Computed values

CCSD(T)//ωB97X-D3(BJ) predicts that the ionizing collision of an electron with a free C2H3Cl molecule producing CHClCH + H⁺ + 2e (parent molecule: chloroethylene) has a thermochemical threshold energy at 0 K of 18.37 eV.